{"formula": "tantalum nitride", "sg": "P-62m, hexagonal", "case": "I at a vacancy trap on the Ta sublattice, lowest-energy Ta site", "xc": "r2SCAN+rVV10 on rescaled r2SCAN geometries", "remark": "not checked against measurements; the small cell strains the interstitial, raising its energy; includes the vacancy's move to another kind of site", "log10 of the vacancy concentration per host atom required to trap 50% of the I at 100 °C": -108.1, "log10 of the vacancy concentration per host atom required to trap 50% of the I at 400 °C": -60.1, "log10 of the vacancy concentration per host atom required to trap 50% of the I at 800 °C": -37.9}
{"formula": "molybdenum", "sg": "Im-3m, cubic", "case": "one iodine atom captured by a single vacancy", "xc": "r2SCAN+rVV10 on rescaled r2SCAN geometries", "remark": "not checked against measurements; the small cell strains the interstitial, raising its energy", "log10 of the vacancy concentration per host atom required to trap 50% of the I at 100 °C": -145.9, "log10 of the vacancy concentration per host atom required to trap 50% of the I at 400 °C": -80.6, "log10 of the vacancy concentration per host atom required to trap 50% of the I at 800 °C": -50.3}
{"formula": "NiSi", "sg": "Pnma", "case": "I trapped at a vacancy of Si", "xc": "PBEsol on rescaled r2SCAN geometries", "remark": "not checked against measurements; the lowest interstitial has a host atom off its site, which may take a high barrier to reach; the small cell strains the interstitial, raising its energy", "log10 of the vacancy concentration per host atom required to trap 50% of the I at 100 °C": -61.8, "log10 of the vacancy concentration per host atom required to trap 50% of the I at 400 °C": -34.2, "log10 of the vacancy concentration per host atom required to trap 50% of the I at 800 °C": -21.4}